{"compound": "YRu4Sn6", "space_group": "I-42m, tetragonal", "system": "Sn-119 Mossbauer data", "method": "r²SCAN", "site-averaged isomer shift δ_IS (CaSnO3 or SnO2 reference) [mm/s]": 1.87}
{"compound": "Ca2Au3ZnSn4", "space_group": "P-4m2, tetragonal", "system": "Sn-119 Mossbauer data", "method": "r²SCAN", "site-averaged isomer shift δ_IS (CaSnO3 or SnO2 reference) [mm/s]": 1.94}
{"compound": "Sn5PSe4", "space_group": "I4/mmm, tetragonal", "system": "Sn-119 Mossbauer data", "method": "r2SCAN+rVV10", "site-averaged isomer shift δ_IS (CaSnO3 or SnO2 reference) [mm/s]": 3.40}
{"compound": "La5Sn4", "space_group": "Pnma, orthorhombic", "system": "Sn-119 Mossbauer data", "method": "r²SCAN", "site-averaged isomer shift δ_IS (CaSnO3 or SnO2 reference) [mm/s]": 1.91}
{"compound": "Ir2PdSn4", "space_group": "R-3m, rhombohedral", "system": "Sn-119 Mossbauer data", "method": "r²SCAN", "site-averaged isomer shift δ_IS (CaSnO3 or SnO2 reference) [mm/s]": 1.75}
{"compound": "SrZnSn3", "space_group": "I4mm, tetragonal", "system": "Sn-119 Mossbauer data", "method": "r²SCAN", "site-averaged isomer shift δ_IS (CaSnO3 or SnO2 reference) [mm/s]": 2.31}
{"compound": "Ba2AgAl3Sn4", "space_group": "P-4m2", "system": "119Sn Mössbauer spectrum", "method": "r²SCAN", "site-averaged isomer shift δ_IS (CaSnO3 or SnO2 reference) [mm/s]": 2.03}
{"compound": "Ba3Pd2Sn2", "space_group": "Pbcm, orthorhombic", "system": "Sn-119 Mossbauer data", "method": "r²SCAN", "site-averaged isomer shift δ_IS (CaSnO3 or SnO2 reference) [mm/s]": 1.88}
{"compound": "Mg2Pd3Sn2", "space_group": "R3m, rhombohedral", "system": "Sn-119 Mossbauer data", "method": "r²SCAN", "site-averaged isomer shift δ_IS (CaSnO3 or SnO2 reference) [mm/s]": 1.65}
{"compound": "GaSn4Se6", "space_group": "Cc, monoclinic", "system": "Sn-119 Mossbauer data", "method": "r2SCAN+rVV10", "site-averaged isomer shift δ_IS (CaSnO3 or SnO2 reference) [mm/s]": 3.30}
{"compound": "Sm3Co4Sn13", "space_group": "Pm-3n, cubic", "system": "Sn-119 Mossbauer data", "method": "r²SCAN", "site-averaged isomer shift δ_IS (CaSnO3 or SnO2 reference) [mm/s]": 2.15}
{"compound": "Mg2IrSn2", "space_group": "C2/m", "system": "119Sn Mössbauer spectrum", "method": "r²SCAN", "site-averaged isomer shift δ_IS (CaSnO3 or SnO2 reference) [mm/s]": 1.90}